Computed values

monoclinic Pd3VTe8 (C2/m) | HSE06 | computed band gap: 0.00 eV
tetragonal Rh2PtIn (I4/mmm) | r2SCAN | perceptual lightness L*: 85 | a* value: -1 | b* coordinate in CIELAB colour space: 4 | C* value in CIELAB color space: 4